Simulation summary

compound; system; theory; remark; result
clean (100)-oriented TiN surface; "MoO2Cl2 adsorbed on a full inhibitor layer of butanoic acid (bound by nPrCOOH → C4H7O2* + ½ H2; 5.6 per nm²), 1.78 nm² cell, gas at 10 Pa"; transition-state theory on r²SCAN+rVV10; "not checked against measurements; the adsorbed precursor is ionized, so this holds only at about one per cell; with estimated vibrations"; log10 of the equilibrium fractional coverage by the intact molecule, ignoring reactions (400 °C) -7.5
amorphous HfO₂ surface with an OH density of 6.7 nm⁻² and chemisorbed O-Ru(C₆H₆)(chd·H)* formed when Ru(C₆H₆)(chd) reacts at O-H* with H transferred to the chd ligand; reaction Ru(C6H6)(chd·H)* + H2 → RuH(C6H6)(chd·H)* + H* (with that H on an atom that held the fragment), 1.19 nm² cell; ωB97M-V//r²SCAN+rVV10; "not checked against measurements; a barrierless path may exist; a lower path may exist; one patch of a glass that a learned potential made"; "activation barrier (from the adsorbed state) 2.04 eV; transition-state energy (relative to the separated reactants) 1.91 eV"
hydroxylated (0001) surface of wurtzite ZnO with 5.6 bridging OH groups per nm²; "reaction [C6H6N]* + MoCl5 → Cl* + [C6H6N]MoCl4 at a full inhibitor layer of aniline (bound by aniline + OH* → C6H6N* + H2O; 4.9 per nm²), less one molecule per cell,, 1.44 nm² cell, gas at 10 Pa"; transition-state theory on optB88-vdW//r²SCAN+rVV10; "not checked against measurements; from a constrained structure, not a true saddle; in the adsorbed product the ligand only bridges to the surface; its electronic state is in doubt; other bonds change too; the adsorbed precursor is ionized, so this holds only at about one per cell; the polar slab has an unscreened field; the reference layer relaxed to a lower form; with estimated vibrations"; "log10 of the net rate per site in s⁻¹, ignoring competing reactions (250 °C) -7.6; log10 of the net rate per site in s⁻¹, ignoring competing reactions (400 °C) -6.1; log10 of the net rate per site in s⁻¹, ignoring competing reactions (550 °C) -5.1"
bare Cu(111) surface; reaction Si(OH)(OtBu)3 → Si(OtBu)3* + OH* (Si(OH)(OtBu)3 = tris(tert-butoxy)(hydroxy)silane), 1.48 nm² cell; r²SCAN+rVV10; -; "Bader charge of the reacting Cu atom at the transition state -0.11 e; Bader charge of the reacting Si atom at the transition state 2.82 e; Bader charge of the reacting O atom at the transition state -1.33 e"
Cu2O(100) with 5.6 bridging OH per nm² (a model of copper's native oxide), carrying the product of O-H* + Ru(acac)2(CO)2 → O-Ru(acac)(CO)2* + Hacac; reaction Ru(acac)(CO)2* + H2 → RuH(CO)2* + Hacac, 1.43 nm² cell; r²SCAN+rVV10; "the precursor's own reaction is doubtful; the reference surface relaxed to a lower form; the surface rearranged as it relaxed"; length of the new Ru-H bond in the product 1.58 Å
bare W(110); "reaction AlEt3 → AlEt2* + Et* (AlEt3 = triethylaluminium) at a full inhibitor layer of aniline (bound by aniline → C6H6N* + ½ H2; 2.7 per nm²), less one molecule per cell,, 1.48 nm² cell, gas at 10 Pa"; transition-state theory on r²SCAN+rVV10; "not checked against measurements; with estimated vibrations"; "Arrhenius activation energy of the reaction from the adsorbed state (250 °C) 0.42 eV; log10 of the prefactor of the reaction from the adsorbed state in s⁻¹ (250 °C) 13.0; log10 of the rate constant of the reaction from the adsorbed state in s⁻¹ (250 °C) 9.0; log10 of the reverse rate constant in s⁻¹ (250 °C) 7.0; log10 of the forward rate per site in s⁻¹, ignoring the reverse reaction (250 °C) 4.3"
amorphous SiO₂ with 4.1 OH per 100 Å² of surface; "reaction O-[C3H9Si]* + TiI4 → O-TiI3* + [C3H9Si]I at a full inhibitor layer of (dimethylamino)trimethylsilane (bound by SiMe3(NMe2) + H* → SiC3H9* + C2H7N; 2.8 per nm²), less one molecule per cell,, 1.45 nm² cell, gas at 10 Pa"; transition-state theory on rev-vdW-DF2//r²SCAN+rVV10; "not checked against measurements; one patch of a glass that a learned potential made; the slab has a lower form; with estimated vibrations"; log10 of the rate constant of the reaction from the adsorbed state in s⁻¹ (400 °C) -3.7
bare Co(0001) surface; "reaction [C6H5N]H* + CoCp(CO)2 → [C6H5N]Co(CO)2* + CpH (CoCp(CO)2 = dicarbonyl(cyclopentadienyl)cobalt) at a full inhibitor layer of aniline (bound by aniline → C6H6N* + ½ H2; 2.0 per nm²), 1.47 nm² cell, gas at 10 Pa"; transition-state theory on optB88-vdW//r²SCAN+rVV10; "not checked against measurements; with estimated vibrations"; log10 of the rate constant of the reaction from the adsorbed state in s⁻¹ (250 °C) -2.2